TM run on δ-Pd2Al3 (P-3m1), at 4.5 GPa finished: volume = 15.3 Å³/atom
r2SCAN+D3(BJ) run on MgAu5As (P4/mmm, no. 123) finished: volume = 18.2 Å³/atom
PET-OMAD-S (machine-learned potential) run on CsVN2 (Fd-3m, no. 227) finished: volume = 17.7 Å³/atom
SevenNet-l3i5 (machine-learned potential) run on Sn3PbCl8 (Cm, no. 8) finished: volume = 31.3 Å³/atom